the Zr-Ta-W-Mo compound ZrTaW2Mo4 [R-3m] was studied in PET-OMat-S (machine-learned potential), where its K0 equals 227 GPa.